At the PBEsol level, tetragonal Cu₆PdZn (P4/mmm) shows an electron-phonon resistivity at 300 K of 3.9 micro-ohm cm.

At the HSE06 level, orthorhombic C₄TiV₃ (Pmm2) shows a N(E) within ~0.2 eV of EF of 0.340 states/eV per atom.